DFT results

According to HSE03, the (100) surface of FrLiHgSe2 [I-4m2] (6.6 Å film) has an electron affinity of 3.24 eV.

According to r2SCAN meta-GGA, the (110) surface of AgAlO2 [I-42d] (7.0 Å film) has an electron affinity of 4.37 eV.

At the SCAN+rVV10 level, the (100) surface of Sr2MgSb2 [Cmc21] (7.1 Å film) shows an electron affinity of 3.37 eV.

According to r2SCAN meta-GGA, a (110)-oriented surface of orthorhombic Bi2SeO6 [Ccce, #68] (thickness t = 8.0 Å) has an electron affinity of 3.73 eV.

At the HSE06 hybrid DFT level, a (010)-oriented film of Rb2AgNbS4 (around 14 angstroms thick, outermost sulfur swapped out for oxygen) shows an electron affinity of 1.95 eV.

At the HISS level, a (010)-oriented surface of double perovskite Sr2LuNbO6 (thickness t = 8.7 Å) shows an electron affinity of 1.88 eV.

At the HSE06 hybrid DFT level, a (010)-oriented surface of monoclinic CdHg2Te3 [Cc, #9] (thickness t = 13.8 Å) shows an electron affinity of 4.21 eV.

According to r2SCAN meta-GGA, a (010)-oriented surface of orthorhombic AgInHfS3 [Cmcm, #63] (thickness t = 7.5 Å) has an electron affinity of 4.01 eV.

At the r2SCAN meta-GGA level, the (100) surface of Ag2GeS3 [Imm2] (7.6 Å film) shows an electron affinity of 4.39 eV.

At the DFT (PBEsol) level, a (11-20)-oriented surface of hexagonal LaPdP [P63/mmc, #194] (thickness t = 8.5 Å) shows an electron affinity of 3.23 eV.

According to r2SCAN meta-GGA, a (110)-oriented surface of tetragonal ordered Mg0.5Hg0.5Te [I-42d, #122] (thickness t = 9.1 Å) has an electron affinity of 3.80 eV.

According to r2SCAN meta-GGA, the (010) surface of InAlSe2 [Cc] (4.3 Å film) has an electron affinity of 3.34 eV.

According to r2SCAN meta-GGA, a (110)-oriented surface of tetragonal Ga2PBi [I-42d, #122] (thickness t = 4.2 Å) has an electron affinity of 3.55 eV.

According to HISS, a (001)-oriented surface of monoclinic RbAgS3 [C2/c, #15] (thickness t = 3.5 Å) has an electron affinity of 2.14 eV.

At the HSE03+SOC level, a neutral S monovacancy (V_S) (site 2 of 4) in a sheet of SnPt3S8 (36-atom host supercell) shows an electron affinity of 5.14 eV.

According to HISS+SOC, a (10-10)-oriented surface of rhombohedral InBiSe2 [R-3m, #166] (thickness t = 6.1 Å) has an electron affinity of 4.30 eV.